{"formula": "Ta_6 on tetragonal W2N (β-Mo2N type), clean (001) surface", "case": "lowest-energy structure found, unreacted with the surface", "xc": "PBEsol", "remark": "the same calculation in r2SCAN+rVV10 missed its lab check; a larger cell may hold a lower, longer shape; rests on an intact structure that is metastable against reacting with the surface; the surface is metastable, as it has a lower form", "binding energy per atom against isolated adatoms (positive if bound) [eV]": 0.81, "energy to detach one atom as an isolated adatom [eV]": 0.98, "energy per atom relative to the bulk metal [eV]": 0.79, "binding energy per atom against free atoms (positive if bound) [eV]": 8.15, "energy to split into adsorbed clusters of 4 and 2 atoms [eV]": 1.44, "energy to split into adsorbed clusters of 3 and 3 atoms [eV]": 1.96}
{"formula": "gas-phase dissociation Zn(OH)(iPr-amd)⁺ → Zn(iPr-amd)⁺ + OH", "case": "iPr-amd: N,N'-diisopropylacetamidinato", "xc": "ωB97M-V//ωB97X-D3(BJ)", "remark": "not checked against measurements", "dissociation energy at 0 K [eV]": 3.22}
{"formula": "amorphous InGaZnO4 (cooled at 270 K/ps)", "case": "O atom (bonded to 2 In and 2 Ga; to 2 In, 1 Ga and 1 Zn without the defect; 3.61 Å from the defect) at interstitial H (charge -1; as H on metal; nearest metals Zn at 1.7 Å, In at 1.8 Å, Zn at 2.9 Å, Ga at 3.2 Å and In at 3.4 Å)", "xc": "LAK on r2SCAN geometries", "remark": "such values missed their lab check; a learned potential made the glass; usually not the lowest form at this charge; includes a lasting rearrangement of the glass", "quadrupole coupling C_Q of ¹⁷O [MHz]": 1.46}
{"formula": "gaseous WO2(NMe2)", "case": "name: (dimethylamido)dioxotungsten", "xc": "ωB97X-D3(BJ)", "W-O distance (center to ligand) [Å]": 1.714, "W-N distance [Å]": 1.927, "N-W-O angle [degrees]": 118, "O-W-O angle [degrees]": 117}
{"formula": "ScPdGa", "sg": "Pnma", "case": "DFT-r2SCAN optimised structure, b0 < a0 < c0", "xc": "r2SCAN", "product ρλ of resistivity and mean free path (constant mean free path, along a) [×10⁻¹⁶ Ω m²]": 9.44, "product ρλ of resistivity and mean free path (constant mean free path, along b) [×10⁻¹⁶ Ω m²]": 13.6, "product ρλ of resistivity and mean free path (constant mean free path, along c) [×10⁻¹⁶ Ω m²]": 20.8, "product ρλ of resistivity and mean free path (constant mean free path, from the conductivity's mean over directions) [×10⁻¹⁶ Ω m²]": 13.2}
{"formula": "H2 adsorbed on low-cristobalite SiO2(101) with a surface Si–CH3 density of 4.9 nm⁻²", "case": "molecular adsorbate, areal density 0.61 nm⁻²", "xc": "ωB97M-V//r2SCAN+rVV10", "remark": "not checked against measurements", "adsorption energy (negative if bound) [eV]": -0.07}
{"formula": "Co", "sg": "Fm-3m", "case": "free-standing 1.8 nm thick (111) film, 9 atomic layers", "xc": "RPBE on rescaled PBEsol geometries", "remark": "a lower magnetic state may have been missed", "density of states at the Fermi level [states/(eV atom)]": 1.23}
{"formula": "MgO", "case": "H_i diffusion, path: the lowest for long-range travel, charge +1", "xc": "HSE06", "remark": "a rival form or path lies close; not checked against measurements", "migration volume (positive if pressure raises the barrier) [Å³]": -0.5, "slope of the migration barrier with tensile biaxial strain in the (001) plane (minimum over orientations) [meV/%]": -25, "slope of the migration barrier with tensile biaxial strain in the (001) plane (maximum over orientations) [meV/%]": 23, "slope of the migration barrier with tensile strain under uniaxial stress along [110] (minimum over orientations) [meV/%]": -84, "slope of the migration barrier with tensile strain under uniaxial stress along [110] (maximum over orientations) [meV/%]": 60}
{"formula": "magnesium-doped wurtzite ZnO (16.7% of cation sites)", "case": "(0001) thin film under +2% biaxial strain, one quasirandom Zn40Mg8O48 supercell", "xc": "PBEsol", "remark": "the same calculation in r2SCAN+rVV10 missed its lab check", "optical permittivity perpendicular to c": 4.60, "optical permittivity along c": 4.65}
{"formula": "bare W(110)", "case": "reaction [C6H13S]* + Hf(NMe2)4 → NMe2* + [C6H13S]Hf(NMe2)3 (Hf(NMe2)4 = tetrakis(dimethylamido)hafnium) at a full inhibitor layer of hexanethiol (bound by HexSH → C6H13S* + ½ H2; 6.1 per nm²), 1.48 nm² cell, gas at 10 Pa", "xc": "transition-state theory on optB88-vdW//r2SCAN+rVV10", "remark": "not checked against measurements; from a constrained structure, not a true saddle; with estimated vibrations", "log10 of the rate constant of the reaction from the adsorbed state in s⁻¹ (250 °C)": -104.8}
{"formula": "Hf0.5Zr0.5O2 with the monoclinic P21/c structure, Ga acceptors on 6.25% of the cation sublattice, O-site vacancies (1.56%) providing charge compensation", "case": "+2% biaxial strain relative to the polar phase's (001) plane, lowest-energy orientation for this phase, one Hf15Zr15Ga2O63 SQS cell", "xc": "LDA", "remark": "not checked against measurements", "mean static permittivity (at fixed strain)": 18.4, "static permittivity normal to the film (at fixed strain, with its long axis in the film's plane and its twofold axis in the film's plane)": 20.6, "mean optical permittivity": 5.06, "lowest principal static permittivity (at fixed strain)": 15.6, "middle principal static permittivity (at fixed strain)": 18.9, "highest principal static permittivity (at fixed strain)": 20.7}
{"formula": "gas-phase reaction Si(NMe2)3(O2CH) → SiH(NMe2)3 + CO2", "xc": "ωB97M-V//PBE0-D3(BJ)", "remark": "not checked against measurements", "reaction enthalpy at 298 K [kJ/mol]": 96.2, "Gibbs energy of reaction at 298 K and 1 bar [kJ/mol]": 53, "Gibbs energy of reaction at 500 K and 1 bar [kJ/mol]": 23, "Gibbs energy of reaction at 700 K and 1 bar [kJ/mol]": -7}
{"formula": "NiSi", "sg": "Pnma", "case": "exactly stoichiometric", "xc": "PBEsol + transition-state theory with r2SCAN vibrations", "remark": "the same calculation in r2SCAN missed its lab check on diffusion in compounds; a lower path may exist", "Arrhenius activation energy at 300 °C of the net-transport (not tracer) diffusivity of Si (along c) [eV]": 3.18, "log10 of the net-transport (not tracer) diffusivity of Si in cm²/s at 100 °C (along c)": -43.9, "log10 of the net-transport (not tracer) diffusivity of Si in cm²/s at 300 °C (along c)": -29.0, "log10 of the net-transport (not tracer) diffusivity of Si in cm²/s at 400 °C (along c)": -24.8}
{"formula": "intermediate of the gas-phase reaction HfCpCl3 + Si(NH2)4 → Hf(NH2)Cl3 + Si(NH2)3(cyclo[CHCHCHCHCH])", "case": "singlet, with both the old and the new bonds; second reactant: a molecular model of an amino group; surface modeled: silicon nitride", "xc": "ωB97X-D3(BJ)", "Si-C distance (bond that the reaction forms) [Å]": 1.95, "Si-C Mayer bond order (bond that the reaction forms)": 0.85}
{"formula": "an isolated pair of neutral Zn and Se atoms", "case": "lowest electronic state found, head-on collision, by centre-of-mass energy", "xc": "scalar-relativistic ωB97M-V", "remark": "not checked against measurements", "distance of closest approach (at 1 eV) [Å]": 1.776, "distance of closest approach (at 3 eV) [Å]": 1.668, "distance of closest approach (at 10 eV) [Å]": 1.481, "distance of closest approach (at 30 eV) [Å]": 1.261, "distance of closest approach (at 100 eV) [Å]": 1.006, "distance of closest approach (at 300 eV) [Å]": 0.799}
{"formula": "SiH3(NMe2) adsorbed on fluorinated rutile TiO2(110), with 5.2 terminal F and 5.2 bridging F per nm²", "case": "coverage 0.87 per nm², reacted: its Si on 2 F, rearranged, and in the adsorbate 1 Si-H bond opened and 1 N-H bond formed", "xc": "HSE06-D3//r2SCAN+rVV10", "remark": "not checked against measurements; electrons probably enter the slab's conduction band, so it's sensitive to the cell and method; depends on the slab's thickness; the surface is metastable, as it has a lower form; other products may be lower", "reactive adsorption energy from the gas (negative if exothermic) [eV]": -3.02}